{"formula": "V3CP", "sg": "Cmcm", "case": "+0.5% biaxial strain parallel to (001)", "xc": "PBEsol+DMFT", "largest lasting moment of a d shell in the paramagnet [μB]": 0.187, "largest instantaneous moment of a d shell [μB]": 1.820, "mass enhancement of the quasiparticles": 1.236}